[ωB97M-V//r2SCAN+rVV10] dried amorphous SiO2 with strained, exposed Si sites, 1.4 free OH/nm² and adsorbed RuO4, coverage 0.69 per nm², intact (remark: the same calculation in r2SCAN+rVV10 missed its lab check; one small patch, and a learned potential made the glass; the surface is metastable, as it has a lower form): adsorption energy (negative if bound) = -0.71 eV
[r2SCAN+rVV10] atomic F adsorbed on fluorinated wurtzite ZnO(0001), with 5.6 bridging F per nm², coverage 0.92 per nm² (remark: not checked against measurements; the program warned about an electronic state; a self-trapped state could be lower; the gap nearly closes, so it's sensitive to the cell and method; the slab has an unscreened polarization field): adsorption energy (negative if bound) = -2.77 eV, adsorption energy with respect to 1/2 F2(g) = -1.91 eV
[vdW-DF2] atomic F adsorbed on bare TiN(111), ending in Ti, coverage 1.08 per nm² (remark: the same calculation in r2SCAN+rVV10 missed its lab check): adsorption energy (negative if bound) = -6.46 eV, adsorption energy with respect to 1/2 F2(g) = -5.54 eV
[optB88-vdW//rev-vdW-DF2] AlCl3 adsorbed on Al-terminated θ-CuAl2(001) precovered with 15.7 Al per nm², 1.46 nm² cell (remark: the same calculation in rev-vdW-DF2 missed its lab check on clean surfaces): adsorption energy E_ads (negative = bound) = -1.68 eV, change in E_ads with respect to the pristine surface (positive = less strongly bound) = 0.24 eV
[HSE06-D3//r2SCAN+rVV10] BH3 on amorphous HfO2 with 6.7 OH/nm², coverage 0.84 per nm², intact (remark: not checked against measurements; one small patch, and a learned potential made the glass; counts from the monomer, though the vapour can be largely dimers): adsorption energy (negative if bound) = -2.02 eV
[rev-vdW-DF2//r2SCAN+rVV10] Ta(NtBu)(NEt2)3 adsorbed on bare Cu2O(111), coverage 0.81 per nm², intact (remark: not checked against measurements; the surface is metastable, as it has a lower form): adsorption energy (negative if bound) = -2.31 eV
[HSE06-D3//r2SCAN+rVV10] EtOH adsorbed on Si(111), with one H on each top Si atom, coverage 0.87 per nm², intact (remark: not checked against measurements): adsorption energy (negative if bound) = -0.24 eV
[r2SCAN+rVV10] NH2 adsorbed on β-Si3N4(0001) with 6.0 NH2 and 6.0 NH per nm², coverage 0.67 per nm², intact (remark: not checked against measurements): adsorption energy (negative if bound) = -0.32 eV